DFT results

HSE06+D3 gives a sheet of MgI<sub>2</sub> [No. 166] (1 layer) an electron affinity of 2.46 eV.